DFT results

## HfPtS2Se2 (Pm), sheet, 1 layer
PBE+D3(BJ) results
orientationally averaged effective hole mass (harmonic average): 0.315 m₀

## Bi2TeSe2 (C2/m), 2D slab, 1 monolayer
PBE+D3(BJ) results
orientationally averaged effective hole mass (harmonic average): 0.387 m₀

## BaPbZr2O6 (P4/mmm)
revPBE results
remark: doubtful
orientationally averaged effective hole mass (harmonic average): 1.727 m₀

## Ag2ReTcO8 (I-4)
PBEsol results
remark: doubtful
orientationally averaged effective hole mass (harmonic average): 3.324 m₀

## Co2InNa3O6 (C2/m)
LDA results
remark: doubtful
orientationally averaged effective hole mass (harmonic average): 3.522 m₀

## ZnMgHF3 (Cmcm)
PBE results
orientationally averaged effective hole mass (harmonic average): 2.165 m₀

## ordered Mg0.5Zn0.5F2 (I4_1md)
GLLB-SC results
remark: doubtful
orientationally averaged effective hole mass (harmonic average): 2.952 m₀

## ordered In0.75Al0.125Ga0.125P (P1)
PBE results
orientationally averaged effective hole mass (harmonic average): 0.187 m₀
enthalpy of mixing ΔH_mix from the Cm end members In3GaP4 and In3AlP4: 0.230 meV/atom

## HfSn3Se2S6 (C2/m)
revPBE results
orientationally averaged effective hole mass (harmonic average): 0.483 m₀

## BaZrO3 (I4/mcm)
PBEsol results
remark: doubtful
orientationally averaged effective hole mass (harmonic average): 1.706 m₀

## YGaO3 (R-3c)
LAK results
remark: doubtful
orientationally averaged effective hole mass (harmonic average): 1.660 m₀

## ordered Al0.5Ga0.5Cl3 (C2), 2D slab, 2-layer
PBE+D3(BJ) results
orientationally averaged effective hole mass (harmonic average): 2.193 m₀

## InAlScYN4 (Pmm2)
r2SCAN results
orientationally averaged effective hole mass (harmonic average): 0.605 m₀

## Ga4AlP5 (R3m)
PBEsol results
orientationally averaged effective hole mass (harmonic average): 0.231 m₀
arithmetic mean of the Voigt and Reuss shear moduli: 51.69 GPa
VRH Young's modulus: 129.1 GPa
single-crystal elastic constant C11: 163.7 GPa
single-crystal elastic constant C12: 51.55 GPa

## ZnGeAsP (I2_12_12_1)
PBE results
orientationally averaged effective hole mass (harmonic average): 0.101 m₀
maximum zone-centre phonon frequency ω_max of the modelled cell: 340.2 cm^-1
enthalpy of mixing ΔH_mix from the I-42d end members ZnGeP2 and ZnGeAs2: 7.610 meV/atom

## PbGeTi2O6 (I4mm)
PBEsol+U results
orientationally averaged effective hole mass (harmonic average): 0.844 m₀

## InScYN3 (Imm2)
LDA results
orientationally averaged effective hole mass (harmonic average): 0.608 m₀

## ordered In1.5Ga1.5BN4 (Cm)
r2SCAN+rVV10 results
orientationally averaged effective hole mass (harmonic average): 0.344 m₀

## ordered Sn0.5Ge0.5F2 (C222_1)
r2SCAN+rVV10 results
orientationally averaged effective hole mass (harmonic average): 1.701 m₀
enthalpy of mixing ΔH_mix from the P41212 end members SnF2 and GeF2: 1.095 meV/atom

## InGa5P3As3 (Cm)
PBEsol results
orientationally averaged effective hole mass (harmonic average): 0.148 m₀
enthalpy of mixing ΔH_mix from the Cm end members In2PAs and Ga2PAs: 13.67 meV/atom

## Sc2TaNbO8 (P2)
RPBE results
orientationally averaged effective hole mass (harmonic average): 2.622 m₀
enthalpy of mixing ΔH_mix from the P2/c end members ScTaO4 and ScNbO4: -0.091 meV/atom

## 3R-molybdenum(IV) selenide (R3m), 2D slab, 1 monolayer
LDA results
orientationally averaged effective hole mass (harmonic average): 0.647 m₀

## GeSnSiN4 (Cm)
PBE results
remark: doubtful
orientationally averaged effective hole mass (harmonic average): 0.974 m₀

## ordered In0.5Ga0.5ScO3 (R3)
LDA results
remark: doubtful
orientationally averaged effective hole mass (harmonic average): 2.083 m₀

## ordered Mg0.5Cd0.25Zn0.25O (Cm)
WC results
remark: doubtful
orientationally averaged effective hole mass (harmonic average): 0.713 m₀

## TaSbO4F2 (I-42m)
PBE results
orientationally averaged effective hole mass (harmonic average): 3.750 m₀

## ordered W0.5Mo0.5SSe (Cm)
LDA results
orientationally averaged effective hole mass (harmonic average): 0.872 m₀

## ordered CdTe0.25Se0.5S0.25 (P-42m)
RPBE results
orientationally averaged effective hole mass (harmonic average): 0.209 m₀

## Hg3PbCd2S3Se3 (P31m)
r2SCAN results
remark: doubtful
orientationally averaged effective hole mass (harmonic average): 1.389 m₀

## Li2TaNbO6 (R-3)
MS2 results
remark: doubtful
orientationally averaged effective hole mass (harmonic average): 1.786 m₀

## PbSnSi3Ge5 (P1)
r2SCAN+rVV10 results
orientationally averaged effective hole mass (harmonic average): 0.093 m₀

## δ-gallium monoselenide (P6_3mc), 2D slab, 2-layer
r2SCAN+D3(BJ) results
orientationally averaged effective hole mass (harmonic average): 2.898 m₀